Calculated properties

compound & space group & case & method & remark & result \\
\hline
InAl5Se5S & Cm & - & rev-vdW-DF2 & doubtful & effective mass of electrons 0.42 m_e \\
akimotoite (magnesium metasilicate) & #148 & hafnium substitutional on magnesium, site fraction 1/14 & WC & doubtful: it includes the strain energy of another functional's geometry & substitutional energy 4.9 eV \\
Cr$_{2}$CoGe(110) surface & #216 & 4.0 Å thick film & MACE-MPA-0 (machine-learned potential) & - & surface energy γ 1.7 J m⁻² \\
Mo$_{3}$IrPt$_{2}$(100) surface & #10 & 4.9 Å thick film & HSE & - & calculated band-gap energy 0.0 eV \\
In$_{5}$AlP$_{4}$Sb$_{2}$ & #25 & neutral antimony antisite on the indium site (next to 3 P and 1 Sb), 24-atom cell, chemical potentials of the pure elements & PET-OMat-S (machine-learned potential) & - & defect formation enthalpy ΔH$_{f}$ 1.5 eV \\
Cu$_{2}$ZnGeSe$_{3}$Te & #8 & - & r²SCAN & - & volume 23 Å³ per atom \\
Zr$_{2}$PtPd$_{5}$ & #55 & neutral vacancy on the platinum sublattice, 32-atom cell, chemical potentials of the pure elements & PET-OMAD-S (machine-learned potential) & - & defect formation enthalpy ΔH$_{f}$ 2.7 eV \\
Sr2Ir2CuSi3 & Amm2 & (010) surface, 10.5 Å film & GGA-PBEsol & - & surface energy γ 1.4 J m⁻² \\
Sc5ZrN6 & C2/m & (010) surface, 4.8 Å film & HSE & - & vacuum work function 2.5 eV \\
Mg$_{2}$Ge$_{2}$S$_{3}$Te$_{3}$ & #8 & - & r²SCAN+rVV10 & doubtful: it includes the strain energy of another functional's geometry & formation energy -0.5 eV/atom \\
MgCd2S3 & Immm & Se substituting for S (site 2 of 2), 1 in 15 & r²SCAN & - & lattice constant a 3.814 Å; lattice constant b 5.400 Å; c 11.46 Å; ⟨d$_{NN}$⟩ (dopant site, 6-fold coordination) 2.768 Å; volumetric strain based on volume per atom 0.934 % \\
Si$_{6}$CGe$_{5}$ & #5 & boron substitutional on silicon (site 2 of 3), site fraction 1/24 & r²SCAN & - & lattice constant a 11.84 Å; lattice constant b 5.317 Å; c 7.492 Å; mean dopant–nearest-neighbour distance 1.733 Å; volumetric strain based on volume per atom -1.656 % \\
Pd$_{2}$Cu$_{3}$Ga$_{8}$ & #65 & - & r²SCAN & - & volume 16 Å³ per atom \\
ScHfGa$_{6}$ & #123 & neutral vacancy on the gallium sublattice (next to 8 Ga, 2 Hf and 2 Sc), supercell size: 32 atoms & r²SCAN & doubtful & DOS within ~0.4 eV of E$_{F}$ 0.303 states/eV per atom \\
YMnRuC$_{2}$ & #119 & molybdenum substitutional on ruthenium, site fraction 1/5 & r²SCAN & doubtful: it relaxed to a cell whose proportions differ from the given one's by over 8% & DOS within ~0.4 eV of E$_{F}$ 0.357 states/eV per atom; degree of spin polarisation around E$_{F}$ -11.30 %; net spin magnetisation per cell 11.84 μB; maximum local spin moment 2.559 μB \\
NbCoSi(001) surface & #129 & 12.3 Å thick film & MACE-MPA-0 (machine-learned potential) & - & surface energy γ 2.4 J m⁻² \\
ordered In$_{0.2}$Ga$_{0.8}$As & #8 & - & PET-OMat-S (machine-learned potential) & - & volume 25 Å³ per atom \\
Nb$_{2}$Co$_{2}$In(100) surface & #127 & 10.5 Å thick film & GGA-PBEsol & - & calculated band-gap energy 0.0 eV \\
HfZrTi$_{6}$Ge$_{4}$ & #38 & - & BLYP & - & calculated band-gap energy 0.0 eV \\
B20 nickel monosilicide & - & silver substitutional on silicon, site fraction 1/16 & r²SCAN & - & DOS within ~0.4 eV of E$_{F}$ 0.296 states/eV per atom \\
CsHf$_{2}$Br$_{9}$ & #13 & selenium substitutional on bromine (site 2 of 5), site fraction 1/36 & SOGGA & - & net spin magnetisation per cell 1.003 μB; maximum local spin moment 0.479 μB \\
Ca$_{2}$In$_{2}$Bi$_{3}$(100) surface & #12 & 8.1 Å thick film & r²SCAN & - & mean nearest-neighbour distance 3.086 Å; film thickness t from the outermost nuclear positions 7.572 Å; min. internuclear distance 2.955 Å \\
MnGa2SbO8 & Cmmm & - & PBEsol+DMFT & - & maximum PM-phase persistent d-shell moment 2.281 μB; maximum instantaneous local moment of a d shell 2.686 μB \\
rutile germanium(IV) oxide & - & magnesium substitutional on germanium, site fraction 1/8 & mBEEF & doubtful: the moment doesn't fit the electron count, so bands are partly filled on this k-mesh & net spin magnetisation per cell 1.656 μB; maximum local spin moment 0.194 μB \\
CsLaPbF$_{6}$ & #143 & neutral vacancy on the fluorine sublattice (8-fold site), supercell size: 27 atoms & HSE & - & average outward movement of the atoms coordinating the defect site -0.129 Å; largest displacement magnitude among host-lattice atoms 0.513 Å \\
Ti3MoC3 & Cmcm & (001) surface, 4.3 Å film & r²SCAN & - & surface energy γ 1.9 J m⁻² \\
ordered Si$_{0.5}$Ge$_{0.25}$Sn$_{0.25}$ & #40 & neutral vacancy on the silicon sublattice (next to 1 Ge and 3 Si), 32-atom cell, chemical potentials of the pure elements & HSE & doubtful: it includes the strain energy of another functional's geometry & defect formation enthalpy ΔH$_{f}$ 0.0 eV \\
TaRu$_{5}$Al$_{4}$ & #123 & neutral ruthenium antisite on the tantalum site, supercell size: 40 atoms & r²SCAN & - & DOS within ~0.4 eV of E$_{F}$ 0.626 states/eV per atom \\
Sc$_{4}$PdNi$_{2}$Zn & #166 & - & PET-OMat-S (machine-learned potential) & without LO-TO splitting & ω$_{max}$(Γ) 240 cm^-1 \\
2H-molybdenum(IV) selenide & #194 & yttrium substitutional on molybdenum, site fraction 1/8 & r²SCAN+D3(BJ)-ATM & doubtful: the moment doesn't fit the electron count, so bands are partly filled on this k-mesh & net spin magnetisation per cell 2.875 μB; maximum local spin moment 0.633 μB \\
Ba$_{3}$SSe$_{2}$ & #15 & antimony substitutional on sulfur, site fraction 1/6 & TM & doubtful: differences from other cells or methods may come from unequal k-meshes, smearings or other settings & maximum local spin moment 0.283 μB \\
YCu3Ga2 & Cmmm & Ag substituting for Cu (8-fold site), 1 in 18 & vdW-DF-C09 & doubtful: it includes the strain energy of another functional's geometry & substitutional energy 0.5 eV \\